Calculations on a free-standing (011) film of 8 cation layers cut from polar orthorhombic (Pca21) HfO2 (polar axis c, with 1 × (F⁻ added on the positive face and O replaced by F on the negative face) per 37 Å² cell) with r2SCAN+rVV10 (remark: not checked against measurements) yield a cation-plane spacing d(1–2), numbered inwards from the face at the positive end of the polarisation of 1.390 angstrom, a cation-plane spacing d(2–3), numbered inwards from the face at the positive end of the polarisation of 1.966 angstrom, a cation-plane spacing d(3–4), numbered inwards from the face at the positive end of the polarisation of 1.722 angstrom, a cation-plane spacing d(4–5), numbered inwards from the face at the positive end of the polarisation of 1.821 angstrom, a cation-plane spacing d(5–6), numbered inwards from the face at the positive end of the polarisation of 1.741 angstrom and a cation-plane spacing d(6–7), numbered inwards from the face at the positive end of the polarisation of 1.861 angstrom.
Calculations on the band of the scissor of CH2 bonded to C and S (one mode per cell) at the reacting site after the step EtSH → SEt* + H* (EtSH dissociates at a bond to H) on clean Cu(111) (0.9 nm² surface cell) with r2SCAN+rVV10 (remark: such values missed their lab check in r2SCAN+rVV10; the product may have lower forms) yield a harmonic frequency of 1440 1/cm.
Calculations on N segregated to the coincidence interface between W(001) and TiN(001) (interfacial solute density of one atom per 0.80 nm², 8:9 surface cells in coincidence at 45°, TiN side strained by -0.2% and -0.2%) with DFT (r2SCAN) (remark: this method missed its lab check; an idealized interface, with no sites tried inside the TiN) yield a Rice-Wang ΔW$_{sep}$ per solute, solute retained on the cleaved W surface (< 0 embrittling) of -0.77 eV and a ΔW$_{sep}$ (solute on the W fracture surface) of -0.15 J/m2.
With r2SCAN-D4//ωB97X-D3(BJ), we obtain for the gas-phase dissociative electron attachment e⁻ + NiBr2 → NiBr⁻ + Br (remark: not checked against measurements; a ground state's spin is unsure) an E$_{th}$ (thermochemical, 0 K) of 2.06 eV.
Calculations on an In atom (bonded to 6 O at 2.08 to 2.45 Å) in amorphous In-Ga-Zn oxide (In:Ga:Zn = 3:2:1) (defect-free, quenched sample 1) with HSE06 on r2SCAN geometries (remark: such values missed their lab check, which had only other elements; a learned potential made the glass) yield a C_Q(¹¹⁵In) of 126 MHz.
Calculations on AlN [P63mc] (wurtzite structure, in tension along [2-1-10], other stresses relaxed) with DFT (r2SCAN) (remark: this method missed its lab check) yield an ideal tensile strength (first maximum of the true stress) of 37.0 GPa and a theoretical strength as a fraction of the modulus of elasticity E of 0.105.
Calculations on the encounter complex in the gas-phase protolytic reaction of Ga(CH$_3$)$_3$ with H$_2$O$_2$ yielding Ga(CH$_3$)$_2$(OOH) and CH$_4$ (multiplicity: singlet) with ωB97X-D3(BJ) yield a scissile Ga–C bond distance of 2.00 angstrom, a Mayer bond order of the reaction's scissile Ga–C bond of 0.96, a scissile H–O bond distance of 0.98 angstrom, a Mayer bond order of the reaction's scissile H–O bond of 0.95, a Ga-O bond distance (bond that forms during the reaction) of 2.26 angstrom and a Ga–O Mayer BO (bond made in the reaction) of 0.26.
Calculations on the gas-phase dissociative ionization e⁻ + SiMe(NMe2)3 → Si(NMe2)3 + CH3⁺ + 2 e⁻ with B2GP-PLYP-D3(BJ)//ωB97X-D3(BJ) (remark: not checked against measurements) yield an E$_{th}$ (thermochemical, 0 K) of 13.63 eV.
With PBEsol (partly with r2SCAN force constants) + T-matrix and Boltzmann transport, we obtain for interstitial Na in 4H-SiC [P63mc] (4H polytype, charge +1, no free-carrier scattering, averaged over directions) (remark: the same calculation in r2SCAN missed its lab check on dopants that give free carriers; the defect's scattering is probably a little low; from a small supercell, whose images affect the defect strongly) a lattice thermal conductivity at room temperature for a defect concentration of 1 × 10¹⁷ cm⁻³ of 425 W/(m·K), a lattice thermal conductivity (LTC) with 1 × 10^18 defects/cm^3 at room temperature of 422 W/(m·K), a lattice thermal conductivity at room temperature for a defect concentration of 1 × 10¹⁹ cm⁻³ of 395 W/(m·K), a lattice thermal conductivity at room temperature for a defect concentration of 1 × 10²⁰ cm⁻³ of 283 W/(m·K) and a lattice thermal conductivity κ$_L$ (300 K, 1e21 defects/cm³) of 135 W/(m·K).
Calculations on a single gas-phase pair of neutral Ga and Tl atoms (lowest-energy electronic state found) with scalar-relativistic r2SCAN yield a HOMO eigenvalue at an interatomic distance of 0.8 Å of -6.42 eV, a HOMO eigenvalue at an interatomic distance of 0.9 Å of -6.38 eV, a HOMO eigenvalue at an interatomic distance of 1 Å of -5.45 eV, a HOMO eigenvalue at an interatomic distance of 1.1 Å of -5.51 eV, a HOMO eigenvalue at an interatomic distance of 1.2 Å of -5.83 eV and a HOMO eigenvalue at an interatomic distance of 1.3 Å of -5.80 eV.
Calculations on the band of the antisymmetric deformation of CH3 bonded to Si (2 modes per cell) at the reacting site before the step SiH2CH3* → SiH* + CH4(g) (at two bonded surface atoms (Si-SiH2CH3 and Si-H)) on otherwise H-covered Si(110) (1.3 nm² cell) with DFT (PBEsol) yield an intensity-weighted mean harmonic frequency of 1378 1/cm.
Calculations on an adatom of K on free-standing monolayer InSe with rev-vdW-DF2 yield a thermodynamically stable charge state with the Fermi level at mid-gap of 1 e.
With r2SCAN-D4//ωB97X-D3(BJ), we obtain for the gas-phase electron-impact dissociative ionization CF$_3$CHFCHF$_2$ + e⁻ → H⁺ + CHF$_2$CFCF$_3$ + 2e⁻ (parent molecule: 1,1,1,2,3,3-hexafluoropropane) an E$_{th}$ (thermochemical, 0 K) of 17.66 eV.
With rev-vdW-DF2, we obtain for SiH$_2$Br* decomposition to SiH$_2$* + Br* on the Si termination of C49-TiSi$_2$(021) in the a < c < b cell setting (remark: not checked against measurements) a surface reaction energy ΔE, each adsorbate in its own cell of -0.42 eV.
With hybrid DFT (HSE06), we obtain for an O vacancy holding one H in amorphous InGaZnO4 (mean over 3 sites with 1 In + 1 Ga + 2 Zn around the site) (remark: a learned potential made the glass; not checked against measurements) a ΔE per H for filling the vacancy from H$_2$(g), q = +2 (empty) → +1 (filled), E$_F$ = E$_{CBM}$ (negative = favorable) of -0.35 eV.
With rev-vdW-DF2//r2SCAN+rVV10, we obtain for the reaction Zr(CH3)2* + 2 F* → ZrF2(CH3)2(g) at the added Zr atom (originally bonded to 6 F) on β-ZrF$_4$(100) with one extra ZrF$_4$ unit (1.54 nm² supercell) (remark: not checked against measurements) an energy cost of releasing the etch product from the surface into the gas phase of 1.24 eV.
With scalar-relativistic MP2, we obtain for a single gas-phase pair of neutral He and Co atoms (lowest-lying state found, measured from the free-atom dissociation limit) (remark: not checked against measurements) an interaction energy at a separation of 1.2 Å of 3.231 eV, an interaction energy at a separation of 1.3 Å of 2.097 eV, an interaction energy at a separation of 1.4 Å of 1.352 eV, an interaction energy at a separation of 1.5 Å of 0.927 eV, an interaction energy at a separation of 1.6 Å of 0.683 eV and an interaction energy at a separation of 2 Å of 0.312 eV.
With r2SCAN + Kubo-Greenwood on PBEsol geometries, we obtain for randomly placed N vacancies in ZrN [Fm-3m] (12.0 per 100 lattice sites, or 24% of the N sites, atoms at rest, averaged over directions) (remark: not checked against measurements) a residual electrical resistivity of 138 μΩ-cm and a specific residual resistivity of the defects ρ$_0$/c of 11 μΩ cm per % of sites.
Calculations on an In atom (neighbours O at 2.08, 2.19, 2.20, 2.21 and 2.25 Å; nearest metal Zn at 3.01 Å; 5.06 Å from the defect) at an O vacancy (charge +1; the missing O was bonded to 2 In and 1 Ga; nearest metals In at 1.9 Å, In at 2.0 Å, Ga at 2.8 Å, In at 3.2 Å and In at 4.0 Å) in amorphous multicomponent oxide with In, Ga and Zn cations in a mole ratio of 4:1:1 with HSE06 on r2SCAN geometries (remark: not checked against measurements; a learned potential made the glass; it may ionize in a larger cell; this method's Ga and In couplings were 30 to 70% too small in two measured radicals; the isotropic part lacks core polarization; this form is never the stable one in HSE06) yield a ¹¹⁵In isotropic hyperfine coupling constant of 78.5 MHz, a principal hyperfine parameter A$_{ii}$ of ¹¹⁵In (smallest in magnitude) of 77.3 MHz, a ¹¹⁵In hyperfine coupling tensor principal component (intermediate in magnitude) of 77.5 MHz and a largest-magnitude principal value of the ¹¹⁵In hyperfine tensor of 80.8 MHz.
Calculations on the band of the Si-H stretch of SiH bonded to three Ge (one mode per cell) at the reacting site before the step Si-H* + HfCl4 → Si-HfCl3* + HCl on Si$_{0.5}$Ge$_{0.5}$(100)-(2×1) with the single dangling bond of every dimer atom passivated by H (1.2 nm² surface cell) with DFT (PBEsol) (remark: one random arrangement of the alloy) yield a harmonic frequency of 2095 1/cm.
Calculations on a ferroelectric Pca2_1 Hf$_{0.5}$Zr$_{0.5}$O$_2$(111) film sandwiched between Ru(0001) electrodes under short-circuit conditions (abrupt monodomain MFM stack, ordered alloy of 6 cation layers, hcp Ru strained to the ferroelectric, 1/2 additional O per terminal cation at the top electrode, P taken relative to cubic fluorite and pointing toward that electrode) with PBEsol with a finer k-mesh on r2SCAN+rVV10 geometries (remark: the same calculation in HSE06 missed its lab check) yield an n-type Schottky barrier with polarisation pointing away from the interface of 1.63 eV, an electron injection barrier at the electrode to which the polarization points of 2.10 eV, a hole Schottky barrier height with polarization pointing away from the interface of 2.41 eV and a hole Schottky barrier height with polarization pointing toward the interface of 1.93 eV.
With rev-vdW-DF2, we obtain for the reaction Ir(acac)3(g) + SiH2Cl2(g) → IrSi(s) + 3/2 CH3CHCH2(g) + 3 CH2CO(g) + 3/2 C2H4(g) + 3/2 CO2(g) + 2 HCl(g) (acac: acetylacetonate) (remark: this method missed its lab check, putting depositions too far uphill) an electronic reaction energy ΔE$_r$ of 5.12 eV, a Δ$_r$G at 200 °C, p$_i$ = 1 bar for every gas of -1.36 eV, a Δ$_r$G at 300 °C, p$_i$ = 1 bar for every gas of -2.58 eV and a Δ$_r$G at 400 °C, p$_i$ = 1 bar for every gas of -3.78 eV.
Calculations on O-vacancy defect near the interface of an amorphous Al$_2$O$_3$ film on amorphous InGa$_3$Zn$_2$O$_8$ (1.7 Å into the amorphous InGa3Zn2O8 from interface 2, total charge +2, reaction: H in the O vacancy + H on a nearby anion → the vacancy + H2) with HSE06 + transition-state theory with a kT/h prefactor (remark: one path at one site in one model; an end point may not be fully relaxed; may include a change elsewhere in the stack; not checked against measurements) yield a log10 of the reverse-reaction rate per second with zero-point vibrational energy correction, 125 °C of 1.4 and a log10 of the reverse-reaction rate per second with zero-point vibrational energy correction, 400 °C of 6.4.
With optB88-vdW//r2SCAN+rVV10, we obtain for HfCl4 adsorbed on a full inhibitor layer of trimethoxy(phenyl)silane (bound by SiPh(OMe)3 → SiC9H13O3* + ½ H2; 1.3 per nm²), less one molecule per cell, on clean W(110) (surface cell area 1.48 nm²) (remark: not checked against measurements) a molecular adsorption energy (negative if bound) of -2.77 eV.